Simulation summary

DFT-r2SCAN gives Ti2N2S (Cmc2_1) (+2% uniaxial strain along [001]) (remark: without LO-TO splitting) a highest optical phonon frequency at Γ of 784 cm⁻¹.